Calculated properties

Y₄FeGe₈ (Pmm2) was studied in PBEsol+DMFT, where its highest long-lived on-site d-electron moment in the paramagnetic (PM) phase equals 0.979 Bohr magnetons and its largest unscreened (instantaneous) d-shell local moment equals 1.924 Bohr magnetons.